At the rev-vdW-DF2 level, an ordered monolayer of the amine C6H7N (R-NH2 → RNH2*, R = phenyl) on bare α-Al2O3(0001) (2.56 molecules per nm², 1 per cell) shows a mean number of bonds to the surface of 1 per molecule and a bond length from the molecule's N to the surface's Al of 2.01 Å.
According to rev-vdW-DF2, an ordered monolayer of the thiol C2H6S (R-SH → RS* + H*, R = ethyl, H* on a surface anion) on clean TiO2 anatase (101) (3.45 molecules per nm², 2 per cell) (remark: protons moved, so the layer isn't quite the equation's product) has a mean number of bonds to the surface of 1 per molecule and a mean bond length from the molecule's S to the surface's Ti of 2.79 Å.
According to rev-vdW-DF2, an ordered monolayer of the thiol C2H6S (R-SH → RS* + ½ H2, R = ethyl) on bare Ru(0001) (3.97 molecules per nm², 1 per cell) has a mean number of bonds to the surface of 3 per molecule and a mean bond length from the molecule's S to the surface's Ru of 2.32 Å.
At the rev-vdW-DF2 level, an ordered monolayer of the silanetriol C12H12O3Si (O-H* + R-Si(OH)3 → O-Si(OH)2R* + H2O, R = biphenyl-4-yl) on SiO2(101) (α-cristobalite, 4.9 single Si-OH/nm²) (4.9 molecules per nm², 2 per cell) (remark: the silanes aren't cross-linked; includes a rearrangement of the surface) shows a mean number of bonds to the surface of 1 per molecule and a mean bond length from the molecule's Si to the surface's O of 1.67 Å.
According to rev-vdW-DF2, an ordered monolayer of the carboxylic acid C7HF5O2 (R-COOH → RCOO* + ½ H2, R = pentafluorophenyl) on clean Cu(111) (3.04 molecules per nm², 1 per cell) has a mean number of bonds to the surface of 2 per molecule and a mean bond length from the molecule's O to the surface's Cu of 2.04 Å.